Calculated properties

## KTbPdO3 (#12)
hybrid DFT (HSE06) results
remark: 4f levels left out
calculated electronic band gap: 2.5 eV